Calculated properties

Task: estimate the r2SCAN meta-GGA result for the recoil ejection of O from the surface of fluorinated bixbyite In2O3(111), with 10.1 F per nm² (kick along the outward normal to the O atom, which has 4 O-In bonds to the surface and lies 2.36 Å below the highest atom, 1.78 nm² cell at 0 K).
Answer: ⟨d(O-In)⟩ to the surface before the kick 2.20 Å, Bader charge on the kicked O atom before the kick -1.24 e and mean Bader charge on the bonded In neighbors before the kick 1.97 e